Calculated properties

NbSnS4, 2D slab by DFT-PBEsol → E_vac − EF 5.65 eV
Zr2TaNbS4Se4, 2D slab, ε_biax = +1.5% in plane by rev-vdW-DF2 (remark: doubtful) → E_vac − EF 5.49 eV
HfZrVSe6, 2D slab by DFT-PBE (remark: doubtful) → E_vac − EF 5.61 eV
ReWSe4, 2D slab by DFT (LDA) → E_vac − EF 4.93 eV
W4Te3S5, sheet, -0.75% biaxial strain in its plane by WC (remark: doubtful) → E_vac − EF 4.99 eV
WNBr, 2D slab by DFT-PBEsol (remark: doubtful) → E_vac − EF 5.26 eV
ZrSnSe4, 2D slab by hybrid DFT (HSE06) → E_vac − EF 6.31 eV
NbWS2Se2, 2D slab by RPBE (remark: doubtful) → E_vac − EF 5.66 eV
TiVP2S6, 2D slab, ε_biax = +0.8% in plane by DFT-PBE (remark: doubtful) → E_vac − EF 4.22 eV
tantalum(IV) selenide (TaSe2), 2D slab by DFT-PBEsol → E_vac − EF 5.45 eV
GeSSe, 2D slab, ε_biax = -1.6% in plane by DFT-PBE (remark: doubtful) → E_vac − EF 5.57 eV
FeSe, sheet, +1% uniaxial strain along a shortest lattice vector by DFT-PBE (remark: doubtful) → E_vac − EF 4.39 eV
tantalum(IV) telluride (TaTe2), 2D slab by PW91 → E_vac − EF 4.98 eV
HfTi2Se6, 2D slab, uniaxial strain εyy = +2.4%, y in-plane and ⊥ shortest lattice vector by DFT-PBE → E_vac − EF 5.23 eV
W4STe7, 2D slab by DFT (r2SCAN) → E_vac − EF 4.48 eV
niobium disulphide (NbS2), 2D slab, ε_biax = -1.5% in plane by DFT-PBEsol → E_vac − EF 5.32 eV